We ran r²SCAN on Ba₂LaRuO₆ (R3̄) (under uniaxial strain of +2% in the [0001] direction, other dimensions fixed) (remark: not the ground state; without LO-TO splitting) and found that its highest Γ-point phonon frequency is 725 1/cm.